* Mo4 Nb3 Ti2 (P-3m1, no. 164): MACE-MPA-0 (machine-learned potential) elastic modulus C44 82.70 GPa, Poisson's ratio (Hill) 0.380, longitudinal wave velocity of the polycrystalline aggregate 5.527 km/s, speed of sound (shear waves, polycrystal) 2.430 km/s, θ_D from elastic constants 319.4 K